## ScIn7Ge7O24(CO4) in P1, No. 1, (-113) surface plane
r2SCAN meta-GGA results
remark: may be polar
surface energy: 1.15 J/m2

## Ag2CrO4 in Pnma, (101) surface, no spin
r2SCAN meta-GGA results
surface energy: 0.48 J/m2

## AgTi3Se6 (silver titanium selenide) in P-31m, No. 162, element: Ag, temperature: 600, vacancies: 0
PET-OMat corrected by r2SCAN, by classical dynamics results
log tracer diffusion coefficient of Ag (or its upper limit) at 600 K in the perfect crystal: -5.99 log₁₀ of cm²/s
activation energy of Ag's diffusion in the perfect crystal, in dynamics under a potential corrected by DFT: 0.51 eV

## Co3GaGe2 (cobalt gallium germanide) in P6/mmm, No. 191
r2SCAN meta-GGA results
formation energy: -0.12 eV/atom

## CaGd3Tb4N8 (calcium gadolinium terbium nitride) in Cmmm, No. 65, V_N[0]
r2SCAN meta-GGA results
remark: 4f moments left out
change of the net moment by a vacancy: 2.89 μB

## Tl2CoTeO7 in Imma, No. 74
r2SCAN+U results
shear modulus: 61 GPa
Young's modulus: 161 GPa

## Li3NbSe4 (lithium niobium selenide) in Pna21, No. 33
HSEsol results
net magnetic moment: 0.00 μB/atom

## SrMg2N2 (strontium magnesium nitride) in P-3m1, No. 164
r2SCAN+rVV10 results
density: 3.84 g/cm³
energy above competing phases: -41 meV/atom
cohesive energy: 3.96 eV/atom

## FrRu2P2 (francium ruthenium phosphide) in P4/nmm, No. 129
r2SCAN meta-GGA results
shear modulus: 23 GPa
Young's modulus: 60 GPa

## NaBaZrSbO6 in P4/nmm
r2SCAN meta-GGA results
density: 5.77 g/cm³
cohesive energy: 5.53 eV/atom

## NaCl-type scandium monoxide, (311) surface plane
DFT (PBEsol) results
work function: 3.01 eV

## Zr16Si4C5N15 in P3m1, (10-10) surface
r2SCAN meta-GGA results
surface energy: 2.26 J/m2